| Formula | Case | Method | Remark | Length of the Al-C bond before it breaks [Å] |
|---|---|---|---|---|
| otherwise clean GaAs(001)-β2(2×4) surface | reaction Al(CH3)2* → AlCH3* + CH3(g) (desorption of a radical) at a surface As atom at the trench's edge, 2.55 nm² cell | r2SCAN+rVV10 | the surface rearranged as it relaxed | 1.95 |